{"compound": "RuNiSi4", "space_group": "P4/mmm", "system": "(101) surface, 6.4 Å film", "method": "MACE-MPA-0 (machine-learned potential)", "surface energy [J/m^2]": 1.1}
{"compound": "Ta2TiN3", "space_group": "I4/mmm, No. 139", "method": "PBEsol", "DOS within ~0.4 eV of E_F [states/eV per atom]": 0.416}
{"compound": "Bi3SbTe4Se2", "system": "nanosheet", "method": "HSE06", "E_vac − E_VBM [eV]": 5.7}
{"compound": "Ni3Co3P4", "space_group": "Pmm2, No. 25", "system": "neutral vacant phosphorus site (Va_P) (next to 4 Co and 3 Ni), vs. pure elements, 30 atoms/cell", "method": "MACE-MPA-0 (machine-learned potential)", "formation energy E_f [eV]": 1.8}